DFT results

When a C atom (in C4H10Al; bonded to 2 H, C and Al; C-C 1.54 Å, C-Al 1.97 Å) of the adsorbed product of the step O-H* + AlEt3 → O-AlEt2* + C2H6 on hydroxylated monoclinic HfO2(-111), with 2.3 terminal OH and 2.3 bridging OH per nm² (coverage 0.76 per nm²) is calculated with HSE06 ΔSCF on r²SCAN+rVV10 geometries (remark: not checked against measurements; the product may have lower forms), the C 1s binding energy minus that of C with bonds to 2 H, C and Al in triethylaluminium vapour is -1.05 eV.
When Pca2₁ HfO$_{2}$ with 6.25% Si on the cation sites (-1% biaxially strained (111) film, disorder represented by a single Hf$_{30}$Si$_{2}$O$_{64}$ SQS, concerted polarization flip via Pbcm as the oxygens pass between cations from one side of their plane to the other) is calculated with r²SCAN+rVV10 (remark: not checked against measurements), the switching barrier E$_{b}$ is 183.5 meV per formula unit, the energy offset of the reversed-polarization state from the starting state, without dopant migration is -6.6 meV per formula unit, the ferroelectric polarization P$_{s}$ along c, half of the total reversal 2P_s is 81.7 μC/cm2 and the spontaneous polarization P$_{s}$ perpendicular to the film plane is 48.5 μC/cm2.
We ran r2SCAN on Sn at a Σ = 5 (001) twist boundary in bcc Mo (one impurity atom per 0.99 nm²) (remark: only its sign was checked against measurements) and found that its Rice-Wang strengthening energy per solute atom (positive = strengthening, negative = embrittling), solute in its most stable site on either fracture surface is -2.01 eV and its ΔW$_{sep}$ (solute at its lowest-energy fracture-surface site) is -0.32 J/m^2.
When monoclinic (P21/c) Hf0.5Zr0.5O2 with Gd on 6.25% of the cation sites and compensating vacancies on 1.56% of the O sites (clamped to the polar phase's (111) plane at +2% biaxial strain, in its own lowest orientation, one quasi-random Hf15Zr15Gd2O63 cell) is calculated with r²SCAN+rVV10, the effective coordination number around O is 3.3 and the mean bond distance of O to its bonded neighbours is 2.132 angstrom.
We ran RPBE on oxygen vacancy near the a-HfO$_{2}$/a-InGaZn$_{4}$O$_{7}$ interface (0.9 Å into the amorphous InGaZn4O7 from interface 2, total charge 0, reaction: the O vacancy + H2 → 2 H on its cations) (remark: one path at one site in one model; not checked against measurements) and found that its IS energy referenced to the separated reactants, neutral site and gas-phase H$_{2}$ is 1.25 eV and its FS energy referenced to the separated reactants, neutral site and gas-phase H$_{2}$ is 1.08 eV.
When one extra H2O molecule (intact or dissociated into two OH groups) in amorphous In-Ga-Zn-O (In:Ga:Zn = 1:2:1) (charge 0, as two hydroxyls, with O bonded to Ga at 2.06 Å, In at 2.19 Å, In at 2.39 Å, and O bonded to Ga at 1.90 Å, Zn at 2.20 Å, Zn at 2.32 Å) is calculated with r2SCAN (remark: a learned potential made the glass), the harmonic wavenumber of the highest localised defect vibration (host immobilised) is 3701 1/cm and the mean Bader atomic charge Q$_{B}$ of the specified O atoms is -1.27 e.
When an interstitial N$_{2}$ molecule in 1:4:1 amorphous In-Ga-Zn oxide (ratio In:Ga:Zn) (void-adjacent sites (mean), Fermi energy at the CB minimum, w.r.t. N$_{2}$ gas) is calculated with r2SCAN (remark: a learned potential made the glass; not checked against measurements; without dispersion), the energy of formation for charge state 0 is 1.07 eV.
We ran r²SCAN+rVV10 on the etch step (*O)2SiF2 + NH3(g) → (*O)SiF2(NH2) + *OH (NH3 breaking the Si-O back bond; once the site has reacted with 1 HF) on SiO$_{2}$ (amorphous, OH surface density 4.1/nm²) (at the Si atom initially bonded to two F (1.57, 1.58 Å) and two O (1.59, 1.61 Å), 1.59 Å bond cleaved, 1.45 nm² surface cell) (remark: one patch of a glass that a learned potential made; one site of one small amorphous model; other bonds change too; the saddle covers only part of the step; the surface is metastable, as it has a lower form; charges from the smooth valence density) and found that its sum of the Bader charges of the atoms from the gas phase at the TS is 0.06 e.
When the reaction Ir(cyclo[CCHCHCHCH])* → Ir* + cyclo[CCHCHCHCH]* on Al/Ir-terminated IrAl(110) is calculated with optB88-vdW//rev-vdW-DF2 (remark: this method puts whole depositions too far uphill), the energy of reaction with all species adsorbed separately is 1.07 eV.
When O-adsorbed monolayer MoS$_{2}$ at a coverage of 5.7 O nm⁻² (surface area of 1.40 nm² per cell) is calculated with r²SCAN+rVV10 (remark: a rebuilt layer, which a real surface needn't reach), the average Bader charge before modification on lifted surface S bonded to 4 added O is -0.66 e and the mean Bader charge after the modification, lifted surface S bonded to 4 O of the added atoms is 3.98 e.
When a vacancy of P beside a vacancy of P across the layer in free-standing monolayer phosphorene is calculated with HSE06 (remark: such values missed their lab check), the acceptor ionization energy (0/-) is 1.77 eV, the transition level ε(0/-) measured down from the CBM is -0.17 eV and the vacuum-aligned ε(0/-1) is -3.69 eV.
We ran PBE0-D3(BJ)//ωB97X-D3(BJ) on electron-impact ion-pair formation of Os⁺ and Br⁻ from gas-phase OsBr (remark: not checked against measurements; includes a large, rough spin-orbit shift) and found that its minimum energy thermochemically required for the reaction at 0 K is 8.11 eV.
We ran ωB97M-V//ωB97X-D3(BJ) on the gas-phase dissociative electron attachment e⁻ + HfCl2(NEt2) → HfCl(NEt2)⁻ + Cl (remark: not checked against measurements) and found that its minimum energy thermochemically required for the reaction at 0 K is 4.65 eV.
We ran PBEsol on Sr$_{4}$Ti$_{3}$O$_{10}$:Zr (Ruddlesden-Popper structure, 1 Zr in place of Ti per 2 f.u.) (unstressed C2/m phase, ideal Ruddlesden-Popper setting with a ≤ b) (remark: the same calculation in PBEsol on the r2SCAN+rVV10 structure missed its lab check) and found that its aa component of the electronic dielectric tensor is 5.48, its optical dielectric constant along the b axis is 5.48 and its electronic (ion-clamped) permittivity along c is 5.32.
We ran DD-RSH-CAM on Fe on Al's site in zinc-blende AlP (F-43m) (remark: this method missed its lab check on levels) and found that its ZPL (h⁺ capture at q = -1) is 1.35 eV, its relaxation energy for hole capture in charge state -1 is 0.20 eV, its mean energy of the phonons coupled to hole capture by a centre of charge -1 is 51 meV, its S (Huang–Rhys, lower bound) for h⁺ capture at q = -1 is 3.9, its classical nonradiative hole-trapping barrier (defect charge -1 before capture) is 1.68 eV and its peak emission energy E$_{em}$ for hole capture at charge -1 (if radiative) is 1.15 eV.
When Sr/Ti co-substituted wurtzite AlN with cation-site fractions of 4.17% Sr and 4.17% Ti (zero stress, one Al$_{44}$Sr$_{2}$Ti$_{2}$N$_{48}$ special quasirandom structure (SQS), single-domain) is calculated with HSE06 (remark: not checked against measurements), the C$_{11}$ is 362 GPa, the C$_{12}$ is 139 GPa, the C$_{13}$ is 114 GPa, the C$_{33}$ is 332 GPa and the C$_{44}$ is 109 GPa.